Calculated properties

At the PBE+D3 level, a neutral C interstitial in Ge3C (space group P63mc) (32-atom cell, Ge-rich) (remark: doubtful: it includes the strain energy of another functional's geometry) shows a formation energy of 0.4 eV.

According to PET-OMat-S+D3(BJ) (machine-learned potential), a neutral Ga vacancy in In3GaTe2Se2 (space group P3m1) (32-atom cell, from the pure elements) has a formation energy of 1.8 eV.

At the PET-OMat-S (machine-learned potential) level, Hg$_{\mathrm{Te}}^{0}$ (next to 1 Cd and 3 Hg) in rhombohedral ordered Cd$_{0.5}$Hg$_{0.5}$Te (space group R3m, No. 160) (28-atom cell, μ$_i$ = μ$_i$(pure element)) shows a formation energy of 1.6 eV.

According to r2SCAN, Mg$_{\mathrm{i}}^{0}$ in hexagonal AlAu$_2$Mg (space group P6$_3$/mmc, No. 194) (32-atom cell, μ$_i$ = μ$_i$(pure element)) (remark: doubtful: it includes the strain energy of another functional's geometry) has a formation energy of 0.5 eV.

At the PET-OMat-S (machine-learned potential) level, a neutral Si vacancy (next to 4 Si) in SiGe (space group I-4m2) (under -0.8% of biaxial strain in the (001) plane, 30-atom cell, Ge-rich) shows a formation energy of 3.3 eV.

At the SevenNet-0 (machine-learned potential) level, V$_{\mathrm{O}}^{0}$ (next to 2 Hf) in tetragonal ordered Hf$_{0.75}$Zr$_{0.25}$O$_2$ (space group I-42m, No. 121) (24-atom cell, μ$_i$ = μ$_i$(pure element)) shows a formation energy of 6.7 eV.

According to r2SCAN+SOC, a neutral N vacancy in HfNbCN (space group R3m) (28-atom cell, from the pure elements) (remark: doubtful: it includes the strain energy of another functional's geometry) has a formation energy of 2.5 eV.

At the PW91 level, V$_{\mathrm{Se}}^{0}$ (4-fold site) in orthorhombic CdYCsSe$_3$ (space group Cmcm, No. 63) (36-atom cell, μ$_i$ = μ$_i$(pure element)) (remark: doubtful: it includes the strain energy of another functional's geometry) shows a formation energy of 2.2 eV.

At the MACE-MPA-0 (machine-learned potential) level, V$_{\mathrm{N}}^{0}$ in WC-type NbN (36-atom supercell, Nb-rich conditions) shows a formation energy of 1.2 eV.

According to PBEsol, Zr$_{\mathrm{Zn}}^{0}$ in rhombohedral ZrZnO$_3$ (space group R3c, No. 161) (40-atom cell, μ$_i$ = μ$_i$(pure element)) has a formation energy of -1.3 eV.

At the PBE level, a neutral Ru vacancy in Ru2CoAl3 (space group Cmmm) (24-atom cell, from the pure elements) (remark: doubtful: it includes the strain energy of another functional's geometry) shows a formation energy of 1.4 eV.

According to r2SCAN, V$_{\mathrm{Ru}}^{0}$ (next to 8 Ga) in orthorhombic AlGa$_5$Ru$_6$ (space group Pmmm, No. 47) (24-atom cell, μ$_i$ = μ$_i$(pure element)) has a formation energy of 0.5 eV.